First-principles data

GaAl7N8 (Cm, monoclinic), antimony-for-gallium substitution, alloy with ordered site occupancies, growth conditions best suited to forming the defect, μ_Sb − μ_Sb(elemental) = -0.2 eV, μ_Ga − μ_Ga(elemental) = -0.27 eV; r2SCAN with HSE06 band edges (remark: not checked against measurements); formation energy in the +1 charge state with the Fermi level at the valence band maximum: 2.15 eV; formation energy in the 0 charge state with the Fermi level at the valence band maximum: 5.50 eV; formation energy in the -1 charge state with the Fermi level at the valence band maximum: 10.22 eV; formation energy in the -2 charge state with the Fermi level at the valence band maximum: 15.21 eV; formation energy in the -3 charge state with the Fermi level at the valence band maximum: 20.80 eV
Al(C2H5)F2 on the γ-TiAl(110) surface terminated by Al; detailed balance with unit sticking on RPBE//rev-vdW-DF2 (remark: the same calculation in rev-vdW-DF2 missed its lab check on binding energies); log10 k_des(200 °C) in s⁻¹: 5.3; log10 k_des(300 °C) in s⁻¹: 7.5; log10 k_des(400 °C) in s⁻¹: 9.0
GaN (gallium nitride), titanium-for-gallium substitution, defects of charge +1 at 1×10²⁰ cm⁻³, no scattering by free electrons or holes, mean over crystal directions; PBEsol (partly with r2SCAN force constants) + T-matrix and Boltzmann transport (remark: the same calculation in r2SCAN missed its lab check on dopants that give free carriers; the defect's scattering is probably a little low; from a small supercell, whose images affect the defect strongly); lattice thermal conductivity κL at 300 K including only the force-constant perturbation of the defect: 185 W/(m K)
Si2N2O (disilicon dinitride oxide) (Cmc21, orthorhombic), vacancy–hydrogen defect pair (V_N–H_i), charge -1, spin 1/2, about C1 symmetry, nucleus: O with 2 Si at 1.62 to 1.66 Å, 1.66 Å from the atom with the most spin; DFT-HSE06 (remark: this charge is never the stable one); a_iso(¹⁷O): -9.70 MHz; uniaxial hyperfine constant b of the oxygen-17 nucleus (A∥ = a + 2b): -2.95 MHz; eQV_zz/h at the ¹⁷O nucleus: -4.41 MHz; electric field gradient asymmetry parameter: 0.18; spin density integrated over the atom's Voronoi cell: 0.019 electrons; net s-electron spin within the atom's projector augmented-wave sphere: 0.001 electrons
adsorbate cyclo[C(CCH2)CHCHCHCH] on an IrAl(110) slab with Al and Ir both in the terminating layer; r2SCAN+rVV10//rev-vdW-DF2 (remark: the same calculation in rev-vdW-DF2 missed its lab check on binding energies); harmonic Gibbs free energy of adsorption at 10 Pa and 200 °C: -1.99 eV; harmonic Gibbs free energy of adsorption at 10 Pa and 300 °C: -1.66 eV; harmonic Gibbs free energy of adsorption at 10 Pa and 400 °C: -1.35 eV
methylated amorphous SiO2 (a model of SiOCH), with 2.8 Si-CH3 and 1.4 OH per nm², reaction Ru(cymene)(chd) → Ru(cymene)* + chd (Ru(cymene)(chd) = (1,3-cyclohexadiene)(p-cymene)ruthenium), 1.45 nm² cell; r2SCAN+rVV10 (remark: this method missed its lab check on barriers; a higher saddle may lie on the way; a lower path may exist; one patch of a glass that a learned potential made; the slab may have a lower form); barrier height measured from the adsorbed state: 3.72 eV; transition-state level, with the zero of energy at the separated reactants: 2.79 eV
isolated neutral Rb–La diatomic system, lowest-lying state found, measured from the free-atom dissociation limit; scalar-relativistic MP2 (remark: not checked against measurements); interaction energy at a separation of 0.9 Å: 395.5 eV; interaction energy at a separation of 1 Å: 268.1 eV; interaction energy at a separation of 1.1 Å: 185.9 eV; interaction energy at a separation of 1.2 Å: 130.0 eV; interaction energy at a separation of 1.3 Å: 91.86 eV; interaction energy at a separation of 1.4 Å: 65.45 eV
the reaction TiF4(g) + 3 SiH3CH3(g) → TiSi2(s) + SiF4(g) + 3 H2(g) + 3 CH4(g); optB88-vdW//rev-vdW-DF2 (remark: this method missed its lab check, putting depositions too far uphill); reaction energy (electronic): -1.79 eV; ΔG_rxn (200 °C, each gas at 1 bar): -2.90 eV; ΔG_rxn (300 °C, each gas at 1 bar): -3.15 eV; ΔG_rxn (400 °C, each gas at 1 bar): -3.39 eV
wurtzite Al0.67Sc0.33N in which Zn replaces 12.5% of the cations and 4.17% of the N sites are left vacant for charge compensation, cell and ions relaxed to zero stress, single Al26Sc16Zn6N46 SQS cell; DFT-r2SCAN (remark: the same calculation in r2SCAN+rVV10 missed its lab check); electromechanical coupling coefficient k_t²: 20.2 %
bare Cu(111) surface, tetrakis(dimethylamido)hafnium adsorbed on a full inhibitor layer of CF3COOH (bound by CF3COOH → C2O2F3* + ½ H2; 6.1 per nm²), 1.48 nm² periodic slab model; r2SCAN+rVV10 (remark: not checked against measurements; the adsorbed precursor is ionized, so this holds only at about one per cell); ΔE_ads for the molecularly adsorbed state (negative = stable): -1.01 eV
gaseous (N,N'-diisopropylacetamidinato)copper dimer ([Cu(iPr-amd)]2), C atom (bonded to 2 N and C; one of 2 alike), free molecule; RPBE ΔSCF on r2SCAN+rVV10 geometries (remark: its lab check passed, but lacked some of these elements); C 1s ionization potential (IP, relative to vacuum, aligned to one experimental line): 291.07 eV; C 1s chemical shift referenced to the carbon atom bonded to 4 H in the free CH4 molecule: 0.23 eV
InGaZnO4 quenched into the amorphous state at 270 K ps⁻¹, O atom (bonded to 3 In and 1 Zn at 2.03 to 2.30 Å), quenched sample no. 3, free of defects; DFT-r2SCAN (remark: such values missed their lab check; a learned potential made the glass); C_Q (e²qQ/h) of ¹⁷O: -1.57 MHz; quadrupolar asymmetry parameter ηQ: 0.57
otherwise hydrogen-terminated Si(110) surface, band of the bend of SiH bonded to three Si (4 modes per cell) at the reacting site before the step SiH3* → SiH* + H2(g) (at two bonded surface atoms (Ge-SiH3 and Ge-H)), slab model with a cell area of 1.3 nm²; r2SCAN+rVV10 (remark: not checked against measurements; this method's intensities are noisy on Si and Ge, and weak ones by twofold or more); infrared band strength per cell for out-of-plane polarisation: 2.7 km/mol
bare W(110), reaction [C5H7O2]* + MoOF4 → F* + [C5H7O2]MoOF3* at a full inhibitor layer of acetylacetone (enol) (bound by Hacac → C5H7O2* + ½ H2; 2.7 per nm²), 1.48 nm² cell, gas at 10 Pa; transition-state theory on r2SCAN+rVV10 (remark: not checked against measurements; an unconfirmed saddle; the adsorbed precursor is ionized, so this holds only at about one per cell; the product can fall back, so it assumes a further step that takes 1 s; with estimated vibrations); common logarithm of the net per-site reaction rate in s⁻¹ at 250 °C, competition from other reactions ignored: -9.1; common logarithm of the net per-site reaction rate in s⁻¹ at 400 °C, competition from other reactions ignored: -10.1; common logarithm of the net per-site reaction rate in s⁻¹ at 550 °C, competition from other reactions ignored: -10.8
OsAl (Pm-3m, cubic); r2SCAN + Boltzmann transport with electron-phonon scattering (remark: this method missed its lab check on Hall coefficients for a constant mean free path); ordinary Hall effect (OHE) coefficient at 295 K (weak field, negative for electrons): 1.22 ×10⁻¹⁰ m³/C; phonon-limited Hall mobility μH at 295 K: 19 cm2/V·s
AlCpCl2 adsorbed on Al/Sc-terminated Al3Sc(111); rev-vdW-DF2 (remark: some starts fell apart, so it may be short-lived); shortest bond from adsorbate Al to surface Al: 2.58 Å; shortest Al-Sc distance (adsorbate Al, surface Sc): 3.18 Å; shortest C-Sc distance (adsorbate C, surface Sc): 2.68 Å; shortest Cl-Sc distance (adsorbate Cl, surface Sc): 2.70 Å; internal Al-C bond length of the adsorbate: 2.07 Å; longest intra-adsorbate C-C bond length: 1.46 Å
Al(CH3CH(CH2)CH3)2(CH3CH(CH3)O) adsorbed on Al-terminated Al3Ti(110); r2SCAN+rVV10//rev-vdW-DF2 (remark: the same calculation in rev-vdW-DF2 missed its lab check on binding energies; some starts fell apart, so it may be short-lived); harmonic Gibbs free energy of adsorption at 10 Pa and 200 °C: -0.61 eV; harmonic Gibbs free energy of adsorption at 10 Pa and 300 °C: -0.31 eV; harmonic Gibbs free energy of adsorption at 10 Pa and 400 °C: -0.01 eV
[Cu(HSO4)(H2O)5]⁺ dissolved in water, octahedral, doublet, ligand bound by 1 sulfuryl O, protonated at sulfuryl O; ligand, in any protonation state: sulfate; B3LYP-D4/C-PCM with 12 explicit outer waters; mean bond length from Cu to the ligand's sulfuryl O: 2.032 Å; average copper–water bond length: 2.177 Å; number of solute–H···OH₂ hydrogen bonds to the outer waters: 9; H-bond count with outer waters (solute as acceptor): 4
gaseous NbCl⁻, sextet, anion of: niobium monochloride; B2GP-PLYP-D3(BJ)//ωB97X-D3(BJ) (remark: a ground state's spin is unsure); electronic energy gap (quartet minus sextet): 0.03 eV
non-polar orthorhombic (Pbcn) Hf0.5Zr0.5O2 with Sb on 12.5% of the cation sites and compensating vacancies on 3.12% of the O sites, stress-free, one quasi-random Hf14Zr14Sb4O62 cell; r2SCAN+rVV10; CN_eff(Sb): 4.9; average bond length of Sb: 2.164 Å; CN_eff(Hf): 5.7; average bond length of Hf: 2.077 Å; CN_eff(Zr): 5.7; average bond length of Zr: 2.092 Å
gaseous ZnEt2(OH2)⁺, doublet, cation of: aquadiethylzinc; ωB97X-D3(BJ); highest Hirshfeld spin population on one ethyl ligand: 0.65; Hirshfeld spin population on the aqua ligand: 0.0
free-standing 1T-SnS2 monolayer with Bi at the Sn site; DFT-HSE06 (remark: the defect holds the carrier little better than the perfect sheet does; such values missed their lab check); charge-state transition level (+1/+2) referenced to the VBM: -0.29 eV; charge-state transition level (+1/+2) under the CBM: 2.82 eV; (+2/+1) charge transition level relative to the vacuum level: -7.74 eV
BN (boron nitride) (P63mc, hexagonal), IDB* inversion domain boundary on (11-20); PBEsol on r2SCAN geometries (remark: not checked against measurements); planar fault energy: 941 mJ/m²
amorphous Si3N4 with 4.3 NH2 and 4.3 NH per nm², reaction N-H* + Mo(NtBu)2(NMe2)2 → N-Mo(NtBu)2(NMe2)* + HNMe2 (Mo(NtBu)2(NMe2)2 = bis(tert-butylimido)bis(dimethylamido)molybdenum) at a full inhibitor layer of acetylacetone (enol) (bound by Hacac + NH2* → C5H7O2* + NH3; 3.4 per nm²), less one molecule per cell,, 1.16 nm² cell; rev-vdW-DF2//r2SCAN+rVV10 (remark: not checked against measurements; crowded by its periodic images; from a constrained structure, not a true saddle; its edge-sharing tetrahedra may be unusually reactive; one patch of a glass that a learned potential made; the slab has a lower form); barrier height measured from the adsorbed state: 3.44 eV
Li2LaTa2O7 (I4/mmm, tetragonal), r2SCAN-relaxed structure; r2SCAN + spin-orbit coupling; product of bulk resistivity and electron mean free path for current along a, with constant mean free path: 26.3 ×10⁻¹⁶ Ω m²; ρ₀λ product along c (constant mean free path approximation): 34400 ×10⁻¹⁶ Ω m²; ratio λ/⟨σ⟩ of mean free path to direction-averaged conductivity (constant λ): 39.5 ×10⁻¹⁶ Ω m²
gas-phase reaction [VPh4]2 → 2 VPh4; PBE0-D3(BJ) (remark: not checked against measurements; a ground state's spin is unsure; the dimer is a loose pair); 298 K dissociation enthalpy: 61.7 kJ mol⁻¹; reaction entropy at 298 K and 1 bar: 238 J/(mol K)
the first transition state in the aqueous oxidation of the Si-Si bond of Si(SiH3)(SnH3)(OH)-SiH3 (a cluster model of SiGeSn) by HO2⁻, 3 further explicit waters, etchant at 1 mol/L, multistep oxidation; at this point: Si-O forms; B3LYP-D4/C-PCM; length of the Si–Si bond to the leaving group: 2.353 Å; imaginary-mode frequency νi (magnitude): 37 1/cm
fluorinated β-Ga2O3(010) with 11.6×10¹⁴ F/cm², reaction Ga* + 3 F* + DME(g) → Ga vacancy + GaF3(DME)(g) (DME = 1,2-dimethoxyethane) at a top Ga atom (originally bonded to 3 F and 2 O), in-plane supercell area: 1.37 nm2; ωB97M-V//r2SCAN+rVV10 (remark: not checked against measurements; the surface is metastable, as it has a lower form); overall reaction energy per removed atom: 3.38 eV
bare monoclinic HfO2(001), ordered monolayer of the phosphonic acid C10H6F17O3P (R-PO(OH)2 → RPO3H* + H*, R = 1H,1H,2H,2H-perfluorodecyl, H* on a surface anion), 3.79 molecules per nm², 1 per cell; BEEF-vdW on rev-vdW-DF2 geometries (remark: not checked against measurements; includes a rearrangement of the surface); monolayer formation energy per molecule from the uncoated substrate and the vapor (negative values favorable): -3.53 eV
the reaction SiH3CH3* → CH3* + SiH3* on Si-terminated MnP-type RhSi(011) (axes b < a < c); harmonic transition-state theory on optB88-vdW//rev-vdW-DF2 (remark: the same calculation in rev-vdW-DF2 missed its lab check on barriers); log10 of the forward rate coefficient in s⁻¹ at 200 °C: -6.6; log10 of the forward rate coefficient in s⁻¹ at 300 °C: -3.3; log10 of the forward rate coefficient in s⁻¹ at 400 °C: -0.9; log10 kb (s⁻¹ per site, unit coverages) at 300 °C: -11.7; common logarithm of the reaction probability per molecule striking the surface from the gas at 300 °C: -15.1
[1-10] asymmetric tilt Σ3 (11-1)/(-1-15) GB of Ge (diamond structure); DFT-r2SCAN (remark: not checked against measurements; may depend on the cell's size); grain boundary energy: 0.624 J/m2; excess volume normalized by grain boundary area: 0.18 Å
GaP (gallium phosphide), sulfur-for-phosphorus substitution, at the chemical-potential limit giving the lowest formation energy, Δμ(S) = -1.55 eV, Δμ(P) = -1.05 eV (elemental references); r2SCAN with HSE06 band edges (remark: not checked against measurements); formation energy in the +1 charge state with the Fermi level at the valence band maximum: -0.63 eV; formation energy in the 0 charge state with the Fermi level at the valence band maximum: 1.62 eV; formation energy in the -1 charge state with the Fermi level at the valence band maximum: 3.91 eV; formation energy with the Fermi level at midgap: 0.50 eV